Relaxed structures from a DFT study of these cases:
- a Si dangling bond (backed by two Si and one Ge, a centre of the Pb family) with added O near the interface of SiO2 on Si0.75Ge0.25(001) strained to Si
- a Si dangling bond (backed by two Si and one Ge, a centre of the Pb family) near the interface of SiO2 on Si0.75Ge0.25(001) strained to Si

They can include metastable forms and reference structures, such as a clean host or a free molecule. Learned potentials proposed many of the starting structures, and made any amorphous part.

A periodic cell (Ge20H5O70Si113, charge -1), relaxed in r2SCAN:
208
Lattice="10.8886 0 0 0 10.8886 0 0.5327 0.1803 30.2467" pbc="T T T"
O 2.819 8.189 0.147
O 8.329 2.707 0.238
Si 4.408 4.114 0.639
Si 1.661 7.095 0.594
Si 3.937 9.313 0.628
Si 1.289 1.271 0.707
Si 7.458 7.376 0.747
Si 9.147 9.105 0.737
Si 7.251 1.566 0.76
Si 9.449 3.773 0.826
Si 2.815 5.409 1.844
Si 5.585 8.196 1.933
Si 2.83 0.032 1.969
Si 8.326 5.52 1.954
Si 0.099 8.201 1.96
Si 5.686 2.768 2.053
Si 8.292 10.847 2.088
Si 0.047 2.597 2.168
Si 4.218 1.395 3.319
Si 1.501 4.061 3.309
Si 4.209 6.769 3.254
Si 1.472 9.549 3.342
Si 7.005 4.15 3.393
Si 9.703 6.8 3.366
Si 6.853 9.544 3.399
Si 9.614 1.272 3.515
Si 2.873 8.163 4.648
Si 2.875 2.748 4.699
Ge 0.14 5.401 4.75
Ge 5.537 5.443 4.742
Si 8.298 8.179 4.7
Si 8.312 2.751 4.775
Ge 0.127 10.818 4.84
Ge 5.509 10.901 4.782
Si 4.188 4.062 6.142
Ge 1.536 6.823 6.12
Ge 6.949 6.837 6.144
Si 4.156 9.49 6.134
Ge 1.523 1.395 6.153
Ge 6.93 1.401 6.166
Si 9.662 4.054 6.175
Si 9.609 9.468 6.18
Si 5.545 2.746 7.538
Si 2.863 5.424 7.525
Si 8.307 5.425 7.521
Si 11.002 8.142 7.519
Si 5.545 8.187 7.529
Si 2.847 10.861 7.526
Si 8.29 10.876 7.535
Si 11.012 2.726 7.56
Si 4.191 1.365 8.865
Si 9.633 1.357 8.905
Si 1.501 4.076 8.905
Si 6.944 4.073 8.886
Si 4.203 6.797 8.885
Si 9.655 6.789 8.885
Si 1.473 9.501 8.874
Si 6.921 9.531 8.897
Si 2.843 8.158 10.236
Si 8.301 8.159 10.226
Si 2.87 2.718 10.25
Si 8.292 2.736 10.274
Ge 5.571 5.422 10.285
Ge 11.004 5.425 10.305
Ge 10.978 10.837 10.283
Ge 5.537 10.909 10.28
Si 4.172 9.497 11.622
Ge 1.518 1.346 11.654
Ge 6.911 1.419 11.721
Si 4.206 4.039 11.668
Si 9.628 4.06 11.693
Ge 1.512 6.832 11.721
Ge 6.977 6.82 11.69
Si 9.593 9.466 11.671
Si 11.01 2.701 13.009
Si 2.92 5.414 13.046
Si 5.565 8.222 12.995
Si 2.835 10.795 13.034
Si 8.24 10.826 13.021
Si 8.309 5.422 13.107
Si 10.944 8.16 13.094
Si 5.51 2.762 13.154
Si 9.631 1.293 14.292
Si 1.522 4.045 14.339
Si 4.187 1.227 14.4
Si 4.271 6.864 14.355
Si 1.434 9.5 14.435
Si 6.868 9.527 14.45
Si 6.91 4.161 14.52
Si 9.641 6.782 14.518
Si 2.887 2.656 15.691
Si 8.319 2.671 15.66
Si 2.833 8.11 15.69
Si 10.974 10.908 15.743
Ge 11.062 5.335 15.814
Si 8.294 8.246 15.813
Ge 5.796 5.847 15.89
Ge 5.491 10.836 15.947
O 4.157 3.441 16.331
Si 10.046 3.518 16.955
Si 7.218 1.194 17.086
O 2.111 2.264 17.071
Si 1.787 6.531 17.073
Si 9.402 9.824 17.073
Si 3.713 9.653 17.192
Si 0.612 1.669 17.25
Si 4.34 4.742 17.271
Ge 6.936 7.297 17.525
O 2.935 5.485 17.634
O 8.308 10.949 17.611
O 2.507 10.504 17.712
H 9.665 3.916 18.325
O 6.727 2.125 18.351
O 1.084 7.224 18.371
O 9.976 9.028 18.398
O 5.067 4.257 18.632
Si 5.254 8.647 18.623
O 11.094 1.164 18.737
Si 10.644 7.735 19.12
Si 6.376 3.473 19.169
O 7.632 4.508 19.212
O 9.596 6.482 19.18
Si 8.023 6.089 19.385
O 5.886 9.919 19.483
O 4.779 7.565 19.792
Si 10.939 1.26 20.32
O 11.079 8.188 20.615
O 5.979 3.032 20.663
O 9.36 1.242 20.763
O 0.749 2.629 20.799
O 7.767 6.397 20.984
Si 5.641 10.438 20.995
O 0.725 10.829 20.995
O 4.638 0.804 21.131
O 3.342 3.058 21.192
Si 4.588 7.693 21.394
Si 4.763 2.373 21.491
O 1.619 4.993 21.605
Si 10.959 9.474 21.584
O 7.059 10.925 21.58
Si 1.839 3.371 21.717
Si 8.617 0.284 21.844
O 3.059 7.303 21.758
O 4.978 9.209 21.834
O 9.376 9.742 21.849
O 5.53 6.676 22.224
Si 7.042 6.152 22.411
Si 2.34 6.091 22.546
O 7.038 4.592 22.884
O 5.204 2.604 23.039
O 0.794 9.169 22.993
O 1.578 2.814 23.215
O 8.75 0.969 23.3
O 3.474 5.262 23.355
O 7.725 7.013 23.609
O 1.327 6.691 23.65
Si 6.234 3.557 23.846
H 2.048 3.208 23.956
Si 0.679 8.077 24.166
O 10.039 7.781 24.526
Si 8.087 1.227 24.736
O 7.223 2.597 24.693
O 5.382 4.44 24.91
Si 3.933 5.143 24.885
Si 8.595 7.253 24.945
O 7.167 10.83 25.156
O 2.785 4.195 25.544
O 1.408 8.63 25.484
O 4.013 6.597 25.575
O 9.309 1.439 25.776
O 8.728 5.842 25.753
O 7.961 8.395 25.917
O 5.437 8.839 25.95
H 2.834 10.632 26.094
Si 6.877 9.577 26.151
O 0.757 2.7 26.369
Si 4.534 7.681 26.658
Si 2.15 9.46 26.651
Si 2.033 3.578 26.831
Si 10.159 2.252 26.873
O 9.366 3.632 27.214
Si 8.965 5.208 27.223
O 3.252 8.437 27.302
O 3.094 2.63 27.594
O 5.267 4.166 27.654
O 1.07 9.97 27.75
O 6.918 10.198 27.654
O 1.61 4.808 27.782
O 5.393 6.849 27.764
O 10.166 6.052 27.943
O 5.357 1.459 27.967
O 10.364 1.221 28.115
O 7.589 5.362 28.051
Si 4.553 2.831 28.255
Si 6.009 5.456 28.328
Si 6.144 0.249 28.719
Si 0.575 5.543 28.779
Si 11.025 10.782 28.791
O 9.913 9.767 29.405
O 1.384 6.74 29.503
O 5.095 10.21 29.535
H 7.707 7.327 29.558
O 7.212 0.955 29.696
O 4.42 3.122 29.843
O 10.927 4.455 29.838
O 5.76 5.373 29.934
H 2.345 2.408 29.977
O 0.986 0.333 30.089

A periodic cell (Ge20H5O70Si113, charge -1), relaxed in r2SCAN:
208
Lattice="10.8886 0 0 0 10.8886 0 0.5327 0.1803 30.2467" pbc="T T T"
O 8.333 2.708 0.242
O 2.822 8.195 0.151
Si 4.412 4.114 0.634
Si 1.665 7.098 0.595
Si 3.942 9.317 0.63
Si 1.291 1.278 0.71
Si 9.152 9.105 0.742
Si 7.254 1.565 0.758
Si 9.449 3.776 0.834
Si 7.462 7.378 0.754
Si 2.82 5.411 1.843
Si 5.589 8.201 1.939
Si 2.833 0.038 1.971
Si 8.329 5.523 1.964
Si 0.103 8.201 1.964
Si 5.69 2.769 2.052
Si 8.295 10.849 2.09
Si 0.05 2.602 2.175
Si 4.222 1.403 3.325
Si 1.506 4.067 3.315
Si 4.211 6.772 3.257
Si 1.476 9.552 3.343
Si 7.007 4.15 3.396
Si 9.707 6.805 3.374
Si 6.858 9.549 3.406
Si 9.615 1.275 3.518
Si 2.881 2.758 4.71
Ge 5.54 5.445 4.744
Si 2.877 8.168 4.652
Si 8.303 8.185 4.71
Si 8.316 2.754 4.78
Ge 0.147 5.409 4.759
Ge 0.128 10.819 4.84
Ge 5.515 10.909 4.789
Ge 1.543 6.832 6.13
Ge 6.95 6.839 6.146
Si 4.16 9.497 6.139
Ge 1.522 1.395 6.151
Ge 6.936 1.409 6.178
Si 4.196 4.077 6.157
Si 9.667 4.058 6.179
Si 9.615 9.475 6.193
Si 2.875 5.445 7.544
Si 8.308 5.428 7.522
Si 5.548 8.192 7.531
Si 11.01 8.151 7.534
Si 2.846 10.87 7.528
Si 8.298 10.885 7.55
Si 11.019 2.727 7.561
Si 5.551 2.755 7.552
Si 4.185 1.376 8.869
Si 9.643 1.37 8.922
Si 1.518 4.07 8.9
Si 6.952 4.083 8.903
Si 4.21 6.828 8.916
Si 9.657 6.788 8.883
Si 1.482 9.513 8.891
Si 6.919 9.534 8.898
Si 8.302 8.16 10.222
Si 2.885 2.733 10.273
Si 8.299 2.746 10.298
Ge 5.576 5.435 10.3
Ge 11.009 5.407 10.281
Si 2.856 8.201 10.281
Ge 5.521 10.907 10.271
Ge 11.001 10.86 10.301
Si 9.596 9.476 11.649
Ge 1.541 1.367 11.691
Ge 6.878 1.42 11.702
Si 4.218 4.059 11.701
Si 9.66 4.061 11.71
Ge 1.516 6.802 11.685
Ge 6.981 6.834 11.702
Si 4.169 9.565 11.698
Si 10.948 8.126 13.023
Si 5.564 8.234 13.013
Si 8.199 10.817 12.975
Si 11.037 2.709 13.055
Si 2.912 5.43 13.069
Si 8.34 5.435 13.101
Si 5.528 2.772 13.182
Si 2.868 10.906 13.155
Si 9.587 1.268 14.231
Si 1.446 9.429 14.349
Si 1.559 4.053 14.407
Si 4.27 6.878 14.376
Si 6.869 9.543 14.45
Si 6.985 4.128 14.503
Si 9.655 6.811 14.498
Si 4.199 1.399 14.603
Si 10.91 10.774 15.582
Si 8.388 2.649 15.698
Si 2.856 8.176 15.719
Ge 11.096 5.417 15.809
Ge 5.78 5.736 15.841
Si 8.291 8.242 15.801
Si 3.019 2.965 15.956
Ge 5.539 10.859 15.976
O 0.982 1.074 16.159
Si 10.069 3.647 16.988
Si 7.284 1.163 17.131
Si 4.205 4.604 17.08
Si 1.824 6.594 17.098
Si 9.439 9.788 17.104
Si 3.778 9.699 17.248
Si 0.803 2.033 17.445
O 2.292 2.684 17.453
Ge 6.917 7.223 17.479
O 3.03 5.617 17.639
O 8.372 10.923 17.646
O 2.721 10.622 17.925
H 9.582 4.062 18.313
O 6.814 2.038 18.436
O 5.005 3.995 18.362
O 1.09 7.204 18.419
O 9.988 8.989 18.43
Si 5.289 8.594 18.614
O 11.125 1.212 18.72
Si 6.317 3.423 19.102
O 7.525 4.512 19.161
O 9.574 6.449 19.194
Si 10.635 7.689 19.156
Si 7.988 6.069 19.364
O 5.947 9.855 19.479
O 4.806 7.522 19.79
Si 10.914 1.24 20.312
O 5.856 3.116 20.608
O 9.329 1.196 20.722
O 11.053 8.141 20.657
O 0.679 2.614 20.839
O 4.649 0.801 21.05
O 7.727 6.371 20.962
Si 5.637 10.419 20.963
O 0.696 10.797 20.959
O 3.265 2.999 21.233
Si 4.577 7.682 21.383
Si 4.718 2.36 21.46
O 1.583 4.981 21.608
Si 10.94 9.454 21.59
O 7.037 10.906 21.596
O 3.047 7.279 21.728
Si 8.597 0.262 21.835
Si 1.775 3.357 21.75
O 4.936 9.21 21.803
O 9.357 9.721 21.858
O 5.518 6.689 22.247
Si 7.024 6.137 22.402
Si 2.323 6.082 22.532
O 7.013 4.575 22.865
O 5.205 2.565 22.999
O 0.787 9.181 22.999
O 8.752 0.97 23.279
O 1.494 2.836 23.256
O 3.455 5.249 23.341
O 1.325 6.698 23.642
O 7.734 6.985 23.594
Si 6.215 3.528 23.819
H 1.967 3.235 23.992
Si 0.675 8.079 24.165
O 10.035 7.778 24.519
Si 8.089 1.221 24.718
O 7.21 2.579 24.673
O 5.356 4.4 24.887
Si 3.922 5.132 24.869
Si 8.594 7.238 24.935
O 7.181 10.817 25.145
O 2.766 4.205 25.544
O 1.399 8.626 25.488
O 4.028 6.587 25.555
O 8.733 5.831 25.748
O 9.311 1.446 25.758
O 7.952 8.377 25.905
O 5.435 8.839 25.942
Si 6.879 9.569 26.142
H 2.837 10.621 26.093
O 0.758 2.699 26.377
Si 4.538 7.673 26.643
Si 2.151 9.451 26.652
Si 2.034 3.578 26.836
Si 10.156 2.247 26.867
O 9.364 3.626 27.216
Si 8.97 5.203 27.22
O 3.252 8.42 27.291
O 3.104 2.628 27.584
O 5.28 4.162 27.647
O 6.921 10.193 27.646
O 1.619 4.8 27.8
O 5.398 6.844 27.752
O 1.08 9.964 27.757
O 10.175 6.046 27.935
O 5.363 1.455 27.964
O 10.357 1.208 28.103
O 7.597 5.367 28.051
Si 4.562 2.829 28.248
Si 6.015 5.455 28.322
Si 6.152 0.245 28.715
Si 0.579 5.544 28.783
Si 11.029 10.78 28.79
O 9.921 9.765 29.41
O 1.385 6.745 29.505
O 5.104 10.208 29.536
H 7.71 7.327 29.566
O 7.221 0.953 29.692
O 4.426 3.123 29.837
O 10.924 4.463 29.846
O 5.76 5.375 29.928
H 2.352 2.419 29.986
O 0.987 0.347 30.084

A periodic cell (Ge20H5O70Si113, charge +1), relaxed in r2SCAN:
208
Lattice="10.8886 0 0 0 10.8886 0 0.5327 0.1803 30.2467" pbc="T T T"
O 2.805 8.204 0.143
O 8.318 2.719 0.239
Si 4.394 4.127 0.629
Si 1.644 7.111 0.578
Si 3.93 9.324 0.612
Si 1.273 1.288 0.697
Si 7.442 7.389 0.748
Si 9.133 9.117 0.735
Si 7.242 1.575 0.752
Si 9.433 3.79 0.821
Si 2.799 5.427 1.837
Si 5.57 8.211 1.933
Si 2.821 0.049 1.953
Si 5.674 2.781 2.044
Si 8.31 5.535 1.955
Si 0.085 8.215 1.954
Si 8.283 10.862 2.089
Si 10.925 2.617 2.165
Si 4.204 1.414 3.309
Si 1.486 4.083 3.306
Si 4.191 6.787 3.251
Si 1.461 9.567 3.329
Si 6.989 4.164 3.388
Si 9.687 6.819 3.362
Si 6.839 9.562 3.396
Si 9.603 1.292 3.514
Si 2.857 8.185 4.645
Si 2.863 2.769 4.693
Ge 0.122 5.422 4.748
Ge 5.52 5.458 4.737
Si 8.283 8.199 4.698
Ge 5.492 0.034 4.776
Si 8.298 2.771 4.774
Ge 0.117 10.833 4.834
Ge 1.511 1.414 6.145
Si 4.174 4.083 6.142
Ge 1.517 6.846 6.116
Ge 6.931 6.855 6.137
Si 4.139 9.516 6.132
Ge 6.912 1.422 6.163
Si 9.643 4.08 6.176
Si 9.594 9.49 6.178
Si 10.995 2.741 7.549
Si 5.531 2.768 7.543
Si 2.845 5.447 7.52
Si 8.285 5.452 7.526
Si 5.528 8.209 7.52
Si 10.985 8.166 7.521
Si 2.838 10.894 7.531
Si 8.271 10.897 7.532
Si 4.186 1.391 8.884
Si 9.609 1.385 8.9
Si 1.486 4.086 8.891
Si 6.924 4.098 8.896
Si 4.181 6.829 8.877
Si 9.633 6.818 8.891
Si 1.454 9.537 8.869
Si 6.9 9.55 8.893
Si 2.825 8.198 10.226
Si 8.278 8.195 10.238
Si 2.857 2.752 10.262
Si 8.275 2.757 10.285
Ge 10.98 5.424 10.283
Ge 5.543 5.457 10.284
Ge 5.533 10.923 10.298
Ge 10.956 10.873 10.281
Si 4.146 9.527 11.634
Ge 1.501 1.373 11.657
Ge 6.912 1.432 11.745
Si 4.178 4.088 11.685
Si 9.613 4.079 11.702
Ge 1.48 6.847 11.664
Ge 6.951 6.847 11.691
Si 9.569 9.52 11.679
Si 11.025 2.753 13.036
Si 2.893 5.507 13.047
Si 10.903 8.141 13.03
Si 5.549 8.256 13.002
Si 2.796 10.819 13.05
Si 5.482 2.782 13.142
Si 8.282 5.434 13.106
Si 8.271 10.889 13.099
Si 1.515 4.134 14.349
Si 4.115 1.31 14.404
Si 9.732 1.342 14.391
Si 4.264 6.908 14.387
Si 1.377 9.444 14.374
Si 6.891 4.155 14.504
Si 9.579 6.835 14.493
Si 6.853 9.553 14.453
Si 2.769 2.708 15.719
Si 8.29 2.671 15.713
Si 2.801 8.16 15.714
Ge 11.061 5.489 15.846
Si 8.186 8.207 15.849
Si 10.912 10.724 15.767
Ge 5.697 5.742 15.894
Ge 5.491 10.93 15.893
O 3.933 3.283 16.7
O 1.671 2.206 16.833
Si 9.867 3.818 16.918
Si 7.198 1.182 17.143
Si 3.82 9.709 17.121
Si 9.305 9.744 17.123
Si 1.813 6.604 17.17
Si 1.323 0.726 17.424
Si 4.289 4.7 17.381
Ge 6.853 7.188 17.534
O 8.276 10.932 17.645
O 2.937 5.548 17.737
O 2.684 10.757 17.743
H 10.291 3.377 18.263
O 6.67 2.105 18.377
O 1.095 7.322 18.434
O 9.92 9.007 18.461
Si 5.237 8.63 18.634
O 0.413 0.95 18.739
O 5.156 4.35 18.701
O 7.769 4.423 19.11
O 9.613 6.436 19.141
Si 6.428 3.476 19.201
Si 10.614 7.728 19.191
Si 8.048 6.026 19.388
O 5.89 9.9 19.448
O 4.659 7.593 19.766
Si 11.07 1.146 20.331
O 9.479 1.155 20.708
O 0.871 2.543 20.73
O 6.069 3.058 20.7
O 11.018 8.146 20.692
O 7.781 6.295 20.971
Si 5.699 10.417 20.982
O 4.732 0.811 21.1
O 0.833 10.733 21.056
O 3.427 3.048 21.161
Si 4.559 7.687 21.392
Si 4.841 2.372 21.512
O 7.153 10.86 21.487
O 1.665 4.945 21.583
Si 1.913 3.327 21.69
Si 11.009 9.424 21.697
Si 8.681 0.289 21.845
O 3.043 7.292 21.784
O 5.007 9.196 21.806
O 9.453 9.764 21.99
O 5.534 6.645 22.133
Si 7.031 6.119 22.415
Si 2.356 6.042 22.559
O 7.032 4.575 22.91
O 5.249 2.572 23.061
O 0.876 9.083 23.068
O 8.706 1.084 23.24
O 1.643 2.741 23.168
O 3.517 5.234 23.344
O 7.679 7.016 23.593
O 1.331 6.594 23.672
H 2.039 3.153 23.943
Si 6.245 3.546 23.898
Si 0.681 7.968 24.222
O 10.017 7.693 24.457
Si 8.104 1.24 24.727
O 7.232 2.605 24.758
O 5.378 4.428 24.937
Si 3.934 5.141 24.896
Si 8.569 7.227 24.934
O 7.208 10.817 25.109
O 2.769 4.209 25.537
O 4.022 6.609 25.552
O 1.339 8.476 25.588
O 9.355 1.421 25.733
O 8.671 5.817 25.742
O 7.983 8.398 25.896
O 5.459 8.84 25.921
H 2.739 10.553 25.985
Si 6.897 9.581 26.128
O 0.761 2.709 26.36
Si 4.557 7.688 26.642
Si 2.123 9.406 26.659
Si 2.034 3.583 26.833
Si 10.167 2.243 26.856
O 9.351 3.611 27.192
Si 8.951 5.187 27.211
O 3.284 8.446 27.3
O 3.099 2.63 27.58
O 6.926 10.219 27.623
O 5.266 4.172 27.657
O 5.42 6.85 27.739
O 1.621 4.804 27.799
O 1.09 9.958 27.779
O 10.168 6.037 27.896
O 5.358 1.466 27.971
O 10.367 1.21 28.096
O 7.598 5.346 28.074
Si 4.551 2.836 28.253
Si 6.013 5.459 28.326
Si 6.15 0.251 28.706
Si 0.566 5.552 28.764
Si 11.022 10.779 28.791
O 9.902 9.77 29.404
O 1.362 6.759 29.491
O 5.108 10.201 29.522
H 7.689 7.338 29.56
O 7.215 0.949 29.695
O 4.404 3.131 29.843
O 10.903 4.482 29.836
O 5.743 5.391 29.933
H 2.322 2.421 29.959
O 0.958 0.344 30.104

A periodic cell (Ge20H5O70Si113, charge +1), relaxed in r2SCAN:
208
Lattice="10.8886 0 0 0 10.8886 0 0.5327 0.1803 30.2467" pbc="T T T"
O 2.802 8.211 0.147
O 8.318 2.721 0.244
Si 4.388 4.126 0.634
Si 1.642 7.116 0.58
Si 3.93 9.331 0.611
Si 1.267 1.301 0.706
Si 9.13 9.117 0.737
Si 7.241 1.576 0.752
Si 9.43 3.796 0.824
Si 7.436 7.394 0.752
Si 2.794 5.43 1.84
Si 5.565 8.218 1.937
Si 2.818 0.056 1.954
Si 5.67 2.78 2.046
Si 8.305 5.54 1.957
Si 0.081 8.216 1.957
Si 8.278 10.863 2.089
Si 10.922 2.63 2.174
Si 4.198 1.42 3.316
Si 1.482 4.093 3.317
Si 4.184 6.793 3.251
Si 1.455 9.572 3.328
Si 6.982 4.167 3.388
Si 9.681 6.823 3.367
Si 6.833 9.569 3.401
Si 9.595 1.298 3.511
Si 2.849 8.191 4.645
Si 2.858 2.776 4.703
Ge 5.513 5.462 4.734
Si 8.277 8.204 4.704
Ge 5.486 0.039 4.783
Si 8.29 2.775 4.774
Ge 0.115 5.43 4.757
Ge 0.107 10.837 4.829
Ge 1.497 1.412 6.142
Si 4.168 4.098 6.149
Ge 1.51 6.856 6.123
Ge 6.919 6.858 6.137
Si 4.128 9.52 6.134
Ge 6.905 1.431 6.168
Si 9.632 4.082 6.177
Si 9.588 9.498 6.182
Si 10.99 2.745 7.546
Si 5.521 2.777 7.547
Si 2.842 5.466 7.532
Si 8.269 5.451 7.525
Si 5.516 8.211 7.521
Si 10.978 8.174 7.529
Si 2.816 10.889 7.532
Si 8.266 10.906 7.537
Si 4.154 1.402 8.868
Si 9.611 1.393 8.904
Si 1.482 4.091 8.884
Si 6.911 4.104 8.908
Si 9.621 6.817 8.881
Si 4.173 6.851 8.905
Si 1.448 9.53 8.894
Si 6.885 9.556 8.883
Si 8.26 8.19 10.22
Si 2.841 2.759 10.268
Si 8.277 2.766 10.287
Ge 10.976 5.427 10.267
Ge 5.521 5.458 10.302
Si 2.821 8.212 10.284
Ge 5.492 10.927 10.262
Ge 10.957 10.883 10.295
Ge 1.499 1.388 11.682
Ge 6.863 1.435 11.685
Si 4.15 4.088 11.709
Si 9.63 4.089 11.698
Ge 1.478 6.802 11.688
Ge 6.936 6.856 11.689
Si 9.554 9.509 11.652
Si 4.133 9.59 11.681
Si 10.906 8.143 13
Si 5.52 8.257 12.998
Si 8.168 10.85 13.008
Si 11.002 2.742 13.059
Si 5.502 2.798 13.128
Si 2.836 5.431 13.129
Si 8.303 5.455 13.082
Si 2.827 10.925 13.141
Si 9.586 1.31 14.256
Si 1.377 9.463 14.329
Si 4.227 6.908 14.369
Si 4.18 1.442 14.539
Si 1.499 3.996 14.506
Si 6.914 4.169 14.46
Si 9.6 6.845 14.469
Si 6.832 9.538 14.451
Si 10.859 10.799 15.608
Si 8.251 2.647 15.688
Si 2.77 8.179 15.703
Ge 5.731 5.765 15.824
Si 8.247 8.244 15.82
Ge 11.036 5.5 15.859
Ge 5.508 10.911 15.934
Si 3.049 2.939 16.001
O 1.012 0.985 16.289
Si 9.825 3.81 16.869
Si 4.206 4.62 17.1
Si 3.846 9.646 17.149
Si 9.402 9.773 17.122
Si 7.239 1.135 17.177
Si 1.817 6.608 17.163
O 2.608 2.353 17.519
Ge 6.897 7.19 17.494
Si 1.753 0.997 17.724
O 3.001 5.598 17.67
O 8.344 10.916 17.665
O 2.727 10.605 17.918
H 10.345 3.262 18.143
O 5.084 4.058 18.353
O 9.997 8.995 18.441
O 6.772 2.006 18.468
O 1.122 7.263 18.472
Si 5.289 8.583 18.627
O 0.592 1.039 18.832
O 7.686 4.441 19.023
Si 6.377 3.443 19.096
O 9.609 6.433 19.151
Si 10.639 7.705 19.2
Si 8.035 6.023 19.354
O 5.924 9.881 19.417
O 4.739 7.557 19.784
Si 11.081 1.169 20.4
O 5.94 3.211 20.616
O 9.471 1.123 20.67
O 11.036 8.141 20.699
O 0.779 2.583 20.877
O 7.749 6.271 20.936
Si 5.694 10.45 20.927
O 4.748 0.864 20.979
O 0.82 10.743 21.116
O 3.349 3.031 21.198
Si 4.584 7.717 21.401
Si 4.805 2.413 21.457
O 7.133 10.891 21.476
O 1.651 4.982 21.632
Si 10.99 9.413 21.708
Si 8.671 0.271 21.819
Si 1.87 3.364 21.778
O 3.068 7.309 21.782
O 4.971 9.256 21.765
O 9.419 9.731 21.952
O 5.568 6.726 22.198
Si 7.05 6.129 22.409
Si 2.385 6.073 22.581
O 7.022 4.584 22.897
O 5.274 2.561 22.996
O 0.835 9.085 23.09
O 8.738 1.053 23.22
O 1.631 2.812 23.272
O 3.55 5.249 23.344
O 7.768 7.001 23.565
O 1.395 6.63 23.721
Si 6.249 3.528 23.864
H 2.043 3.237 24.032
Si 0.707 7.986 24.264
O 10.065 7.66 24.551
Si 8.125 1.227 24.703
O 7.245 2.585 24.71
O 5.375 4.375 24.929
Si 3.955 5.133 24.899
Si 8.591 7.208 24.949
O 7.229 10.807 25.099
O 2.769 4.224 25.539
O 4.064 6.592 25.568
O 1.387 8.541 25.598
O 9.37 1.424 25.713
O 8.643 5.797 25.757
O 7.983 8.385 25.889
O 5.466 8.842 25.92
Si 6.908 9.578 26.122
H 2.81 10.586 26.072
O 0.769 2.714 26.367
Si 4.583 7.682 26.653
Si 2.17 9.426 26.702
Si 10.175 2.236 26.849
Si 2.042 3.588 26.838
O 9.353 3.596 27.197
Si 8.953 5.172 27.221
O 3.311 8.43 27.322
O 3.114 2.633 27.573
O 6.933 10.222 27.617
O 5.277 4.179 27.662
O 5.459 6.856 27.749
O 1.635 4.803 27.813
O 1.126 9.957 27.823
O 10.179 6.028 27.884
O 5.369 1.47 27.97
O 10.371 1.193 28.08
O 7.616 5.328 28.11
Si 4.562 2.84 28.253
Si 6.03 5.458 28.342
Si 6.157 0.251 28.702
Si 0.571 5.553 28.766
Si 11.026 10.778 28.804
O 9.904 9.764 29.405
O 1.36 6.765 29.493
O 5.112 10.203 29.518
H 7.681 7.345 29.564
O 7.221 0.948 29.693
O 4.405 3.133 29.842
O 10.899 4.488 29.839
O 5.741 5.394 29.945
H 2.316 2.425 29.958
O 0.929 0.364 30.128
